{"compound": "free-standing (100) slab of antipolar orthorhombic (Pbca) Hf0.5Zr0.5O2 with 7 cation layers", "system": "hkl relative to a 10.0 Å × 5.2 Å × 5.1 Å cell, alternating Hf and Zr cation planes, unpassivated", "method": "PBEsol on r²SCAN+rVV10 geometries", "remark": "not checked against measurements", "surface energy (mean of both faces) [J/m2]": 1.93, "energy relative to the bulk monoclinic (P21/c) phase [meV per cation]": 498.4, "energy of the crystal that it was cut from relative to the bulk monoclinic (P21/c) phase [meV per cation]": 40.9, "magnitude of the difference between its faces' vacuum levels [eV]": 0.17}